Computed values

[LDA] ordered InSbS1.5Se1.5 in R3m (remark: doubtful: it includes the strain energy of another functional's geometry): formation energy = -0.41 eV per atom